monoclinic HfO2 in P21/c, S on O's site next to interstitial H, charge -1, on the O site with 3 Hf at 2.04 to 2.14 Å by DFT (r2SCAN) (remark: such values missed their lab check) => initial-state chemical shift of the oxygen 1s binding energy for one atom 2.3 Å from the centre of the defect, referenced to the perfect lattice -0.46 eV, initial-state chemical shift of the oxygen 1s binding energy for one atom 2.6 Å from the centre of the defect, referenced to the perfect lattice -0.09 eV, initial-state chemical shift of the oxygen 1s binding energy for one atom 2.9 Å from the centre of the defect, referenced to the perfect lattice -0.31 eV, initial-state ΔE_B(O 1s) w.r.t. perfect crystal (avg. of 2 atoms at r = 3.1 Å from defect center, lower-valued of 2 site types at this r) -0.44 eV, initial-state ΔE_B(O 1s) w.r.t. perfect crystal (one atom at r = 3.1 Å from defect center, higher-valued of 2 site types at this r) -0.36 eV, initial-state chemical shift of the oxygen 1s binding energy for one atom 3.2 Å from the centre of the defect, referenced to the perfect lattice -0.15 eV
alpha-quartz silica, vacancy–hydrogen defect pair (V(Si)–H(i)), in the q = -1 charge state by DFT (r2SCAN) (remark: such values missed their lab check) => initial-state chemical shift of the oxygen 1s binding energy for one atom 1.3 Å from the centre of the defect, referenced to the perfect lattice -2.25 eV, initial-state chemical shift of the oxygen 1s binding energy for one atom 1.4 Å from the centre of the defect, referenced to the perfect lattice -3.35 eV, initial-state O 1s core-level binding-energy shift relative to the perfect crystal (single atom 2.2 Å from the defect center, lower value of the 2 inequivalent sites at that distance) 0.74 eV, initial-state ΔE_B(O 1s) w.r.t. perfect crystal (one atom at r = 2.2 Å from defect center, higher-valued of 2 site types at this r) 0.80 eV, initial-state chemical shift of the oxygen 1s binding energy for one atom 3.3 Å from the centre of the defect, referenced to the perfect lattice -0.58 eV, O 1s E_B(defective) − E_B(pristine), initial state only, single atom, 3rd highest value of 3 kinds of site at 3.4 Å from the defect centre -1.00 eV
monoclinic HfZrO4 (HZO) in Pc, missing oxygen atom, polar orthorhombic phase, alternating Hf/Zr (001) layers, charge state 0, O site coordinated by 2 Hf (2.12–2.24 Å) and 2 Zr (2.15–2.26 Å) by DFT (r2SCAN) (remark: such values missed their lab check) => initial-state chemical shift of the oxygen 1s binding energy for one atom 3.5 Å from the centre of the defect, referenced to the perfect lattice 0.01 eV, initial-state O 1s core-level binding-energy shift relative to the perfect crystal (single atom 3.6 Å from the defect center, lower value of the 2 inequivalent sites at that distance) -0.06 eV, initial-state ΔE_B(O 1s) w.r.t. perfect crystal (one atom at r = 3.6 Å from defect center, higher-valued of 2 site types at this r) 0.00 eV, initial-state chemical shift of the oxygen 1s binding energy for one atom 3.9 Å from the centre of the defect, referenced to the perfect lattice -0.10 eV
sapphire (alumina), carbon–chlorine defect pair (C(Al)–Cl(O)), in the q = +2 charge state by DFT (r2SCAN) (remark: such values missed their lab check) => initial-state chemical shift of the oxygen 1s binding energy for one atom 4.5 Å from the centre of the defect, referenced to the perfect lattice 1.33 eV